Calculated properties

compound	symmetry	theory	formation energy [eV/atom]
Sr3Cd3Si4O14	Cm	r2SCAN	-2.72
Ta2W2O11	R-3m	r²SCAN+rVV10	-2.65
intermetallic IrPd8Au3Sn12	P2/m	r2SCAN	-0.38
rubidium sodium copper phosphide (RbNaCuP)	Pmmn	r2SCAN	-0.35
cesium titanium bismuth oxide (CsTi2Bi2O)	P4/mmm	r²SCAN+rVV10	-1.27
Sc2HfC3	Immm	r2SCAN	-0.57
Hf4Ir2Pd2Sn2SbAs	R3m	MS2	-0.79
ScSbO3	R-3	r²SCAN+rVV10	-2.63
intermetallic Fe2Co	I4/mmm	r2SCAN	-0.17
lithium gallium molybdenum oxide (Li11GaMo6O24)	P1	HSE06	-2.11
Sr8Ti7SiO24	P4/m	r2SCAN	-3.40
NiPd5Pt2	P4/mmm	r2SCAN	-0.06
magnesium rhodium telluride (Mg2RhTe3)	P6_3/mmc	r2SCAN	-0.67
intermetallic Li5IrPt4In6	F-43m	r²SCAN+rVV10	-0.52
Li8Sr3Ca3CuP3N12	P2_1	HSE06	-0.85
Li2WMoAl4	P4/mmm	r2SCAN	-0.03